First-principles data

tetragonal VPt8 intermetallic (I4/mmm), compare: elements
functional: RPBE
volume V from the Hammer–Hansen–Nørskov functional (RPBE): 15.56 A^3/atom
RPBE enthalpy of formation ΔHf at 0 K: -0.273 eV atom⁻¹
maximum local magnetic moment (RPBE): 0.00 μ_B